Computed values

Formula; Theory; Remark; Result
V3Rh on Si(111); r²SCAN with HSE06 band edges; this method failed its lab check; "electron barrier 0.80 eV; hole barrier 0.32 eV"
junction formed by a Ti5Si3 layer with (0001) orientation on a Si0.5Ge0.5(111) substrate; HSE; "an idealized interface; the same calculation in r2SCAN failed its lab check"; "electron barrier 0.62 eV; hole barrier 0.30 eV"
crystalline Ni3Cd/a-HfO2 interface, with 2 interfacial O atoms per nm²; r²SCAN with HSE06 band edges; "a learned potential made the glass; doubtful"; hole barrier 3.33 eV
P-4m2 Ga2AsP(100) [zincblende (110)] on P-3m1 Er2O2Se(01-11); r²SCAN+rVV10 with HSE06 band edges; 4f levels left out; "valence offset (film less substrate) 0.93 eV; conduction offset (film less substrate) -0.28 eV"
cubic LiZn (111)/monoclinic AlGa3N4 (010) [wurtzite (11-20)]; r²SCAN+rVV10; -; "shortest distance across 1.82 Å; interface dipole -1.61 eV"
F-43m CuBr(100) on F-43m AlAs(100), fit 2; r²SCAN+rVV10; not checked against measurements; "valence offset (film less substrate) 1.07 eV; conduction offset (film less substrate) 0.27 eV"
hexagonal NiSb (10-10)/cubic Nb3Al2C (100); r²SCAN+rVV10; -; "work of separation 2.39 J/m²; shortest distance across 1.85 Å; contact potential 0.65 eV"
C49-TiSi2 on a Si (111) substrate, with segregated Pd; r²SCAN with HSE06 band edges; this method failed its lab check; "electron barrier 0.59 eV; hole barrier 0.53 eV"